DFT results

* InBN2 (P-4m2): r2SCAN (remark: doubtful: the cell and its end members may not have kept one structure) energy of mixing from BN and InN in the F-43m structure 639.0 meV/atom